Formula & Case & Functional & Remark & Forward activation barrier from the adsorbed reactant [eV] \\
\hline
C$_{2}$H$_{5}$* dissociation to CH$_{3}$CH* + H* on the CoSi(100) surface exposing both Co and Si & - & r²SCAN+rVV10//rev-vdW-DF2 & the same calculation in rev-vdW-DF2 missed its lab check; the slab's lower magnetic state isn't used & 0.51 \\
the reaction Rh(Me-amd)(CO)* → Rh(CO)* + Me-amd* on Rh(111) & Me-amd: N,N'-dimethylacetamidinate & rev-vdW-DF2 & this method missed its lab check & 0.59 \\